Calculations on a two-atom system of uncharged Ir and Pt in free space (lowest-energy electronic solution found) with scalar-relativistic r2SCAN yield an E(next) − E(lowest) for the electron configurations found at R = 1.1 Å of 0.40 eV, an E(next) − E(lowest) for the electron configurations found at R = 1.2 Å of 0.16 eV, an E(next) − E(lowest) for the electron configurations found at R = 1.3 Å of 0.67 eV, an E(next) − E(lowest) for the electron configurations found at R = 1.4 Å of 0.57 eV, an E(next) − E(lowest) for the electron configurations found at R = 1.5 Å of 0.16 eV and an E(next) − E(lowest) for the electron configurations found at R = 1.6 Å of 0.17 eV.

Calculations on an isolated pair of neutral F and Cl atoms (lowest electronic state found) with scalar-relativistic r2SCAN yield an E(next) − E(lowest) for the electron configurations found at R = 0.1 Å of 0.11 eV, an E(next) − E(lowest) for the electron configurations found at R = 0.15 Å of 0.16 eV, an E(next) − E(lowest) for the electron configurations found at R = 0.2 Å of 0.11 eV, an E(next) − E(lowest) for the electron configurations found at R = 0.25 Å of 0.33 eV, an E(next) − E(lowest) for the electron configurations found at R = 0.3 Å of 0.19 eV and an E(next) − E(lowest) for the electron configurations found at R = 0.35 Å of 0.18 eV.

Calculations on a two-atom system of uncharged Li and Ni in free space (lowest-energy electronic solution found) with scalar-relativistic r2SCAN yield an E(next) − E(lowest) for the electron configurations found at R = 0.07 Å of 0.64 eV, an E(next) − E(lowest) for the electron configurations found at R = 0.1 Å of 0.55 eV, an E(next) − E(lowest) for the electron configurations found at R = 0.125 Å of 0.51 eV, an E(next) − E(lowest) for the electron configurations found at R = 0.15 Å of 0.52 eV, an E(next) − E(lowest) for the electron configurations found at R = 0.2 Å of 0.61 eV and an E(next) − E(lowest) for the electron configurations found at R = 0.25 Å of 0.74 eV.

Calculations on an isolated pair of neutral K and Ti atoms (lowest electronic state found) with scalar-relativistic r2SCAN yield an E(next) − E(lowest) for the electron configurations found at R = 0.25 Å of 0.55 eV, an E(next) − E(lowest) for the electron configurations found at R = 0.3 Å of 0.17 eV, an E(next) − E(lowest) for the electron configurations found at R = 0.4 Å of 0.95 eV, an E(next) − E(lowest) for the electron configurations found at R = 0.8 Å of 0.51 eV, an E(next) − E(lowest) for the electron configurations found at R = 0.9 Å of 0.38 eV and an E(next) − E(lowest) for the electron configurations found at R = 1.1 Å of 0.21 eV.

With scalar-relativistic r2SCAN, we obtain for a two-atom system of uncharged Ti and Y in free space (lowest-energy electronic solution found) an E(next) − E(lowest) for the electron configurations found at R = 0.6 Å of 0.49 eV, an E(next) − E(lowest) for the electron configurations found at R = 0.8 Å of 0.92 eV, an E(next) − E(lowest) for the electron configurations found at R = 1 Å of 0.05 eV, an E(next) − E(lowest) for the electron configurations found at R = 1.1 Å of 0.45 eV, an E(next) − E(lowest) for the electron configurations found at R = 1.2 Å of 0.04 eV and an E(next) − E(lowest) for the electron configurations found at R = 1.3 Å of 0.35 eV.

With scalar-relativistic r2SCAN, we obtain for a two-atom system of uncharged Se and Cs in free space (lowest-energy electronic solution found) an E(next) − E(lowest) for the electron configurations found at R = 0.3 Å of 0.01 eV, an E(next) − E(lowest) for the electron configurations found at R = 0.5 Å of 0.20 eV, an E(next) − E(lowest) for the electron configurations found at R = 0.7 Å of 0.50 eV, an E(next) − E(lowest) for the electron configurations found at R = 1.1 Å of 0.67 eV, an E(next) − E(lowest) for the electron configurations found at R = 1.2 Å of 0.24 eV and an E(next) − E(lowest) for the electron configurations found at R = 1.3 Å of 0.18 eV.

With scalar-relativistic r2SCAN, we obtain for a two-atom system of uncharged Nb and Bi in free space (lowest-energy electronic solution found) an E(next) − E(lowest) for the electron configurations found at R = 2 Å of 0.10 eV, an E(next) − E(lowest) for the electron configurations found at R = 2.2 Å of 0.56 eV and an E(next) − E(lowest) for the electron configurations found at R = 2.4 Å of 0.61 eV.

Calculations on a two-atom system of uncharged Pd and Cs in free space (lowest-energy electronic solution found) with scalar-relativistic r2SCAN yield an E(next) − E(lowest) for the electron configurations found at R = 0.6 Å of 0.54 eV, an E(next) − E(lowest) for the electron configurations found at R = 0.7 Å of 0.11 eV, an E(next) − E(lowest) for the electron configurations found at R = 0.8 Å of 0.16 eV and an E(next) − E(lowest) for the electron configurations found at R = 0.9 Å of 0.81 eV.